Compound, Space group, Case, Theory, Binding energy from the Fermi level [eV]
beta-O2Pb, -, oxygen 1s core state, DFT-HSE06, 525.84
In4SbAs3, P-43m, Sb 3d5/2 core level, DFT-HSE06, 524.53
Hg4TeSeS2, I-42m, S 2p3/2 core level, DFT-HSE06, 160.57
zinc-blende GeSn, -, germanium 3d5/2 core state, DFT-HSE06, 28.76